YRuP [P-62m], neutral P vacancy (next to 3 Ru and 6 Y), 27-atom cell, from the pure elements | DFT-LDA (remark: doubtful: it includes the strain energy of another functional's geometry) | formation energy 4.71 eV